* hydroxylated α-cristobalite SiO2(101) (single silanols, 4.9 OH/nm²), reaction O-Sn(tBu)(NMe2)2* + NH3 → O-Sn(tBu)(NH2)(NMe2)* + HNMe2 (co-reactant's ligand exchange; following O-H* + Sn(tBu)(NMe2)3 → O-Sn(tBu)(NMe2)2* + HNMe2; the grafted Sn is bonded to one O of the surface), 1.63 nm² cell: r2SCAN+rVV10 length of the new tin–nitrogen bond in the reaction product 2.05 angstrom, length of the new hydrogen–oxygen bond in the reaction product 0.99 angstrom